Computed values

[GFN1-xTB (tight binding)] 3C-SiC (space group F-43m), +1.5% shear strain between [110] and [001]: strain energy = 1.398 meV atom⁻¹, shearing stress (τ) = 2.657 GPa
[rVV10] GeSb₂S₂Te₂ (space group R3m), +3.6% shear strain between [11-20] and [0001]: strain energy = 2.663 meV atom⁻¹, shearing stress (τ) = 0.819 GPa
[optB88-vdW] In4N2PAs (space group I-4), +1.5% biaxial strain in the (001) plane: strain energy = 2.493 meV atom⁻¹, mean biaxial stress (tension positive) = 1.283 GPa
[PET-OMat-S (machine-learned potential)] Ag2CdI4 (space group I-42m), +2.4% biaxial strain in the (100) plane, other dimensions held: strain energy = 3.119 meV atom⁻¹, mean biaxial stress (tension positive) = 0.499 GPa
[PBEsol] Cd4Hg2S3TeSe2 (space group Cm), -1.2% biaxial strain in the (001) plane: strain energy = 2.089 meV atom⁻¹, mean biaxial stress (tension positive) = -1.020 GPa
[HSE06] In₃Ga₂P₃Sb₂ (space group R3m), +3% uniaxial strain along [1-100], other dimensions held: strain energy = 6.583 meV atom⁻¹, applied uniaxial stress (σ > 0 for tension) = 2.574 GPa
[r2SCAN] cadmium mercury zinc selenide (CdHg₂Zn₂Se₅) (space group I4̄m2), -1% biaxial strain in the (001) plane: strain energy = 0.884 meV atom⁻¹, mean biaxial stress (tension positive) = -0.539 GPa
[HSE06] RbScGeCl₆ (space group P312), -2.25% biaxial strain in the (10-10) plane, other dimensions held (remark: doubtful: two programs disagree under PBEsol): strain energy = 3.423 meV atom⁻¹
[SevenNet-l3i5 (machine-learned potential)] intermetallic V₂Pt₃Zn (space group P4/mmm), +1.5% uniaxial strain along [001]: strain energy = 1.341 meV atom⁻¹, applied uniaxial stress (σ > 0 for tension) = 1.935 GPa
[SCAN+rVV10] RbKAu2SeS (space group Amm2), +0.5% biaxial strain in the (001) plane: strain energy = 0.114 meV atom⁻¹, mean biaxial stress (tension positive) = 0.165 GPa
[PBEsol] Pb3Sn3Se2Te4 (space group C2/m), +3% biaxial strain in the (010) plane, other dimensions held: strain energy = 17.36 meV atom⁻¹, mean biaxial stress (tension positive) = 2.716 GPa
[PBEsol] Mg5ZnO6 (space group P-6m2), +2% biaxial strain in the (11-20) plane, other dimensions held: strain energy = 7.606 meV atom⁻¹, mean biaxial stress (tension positive) = 5.598 GPa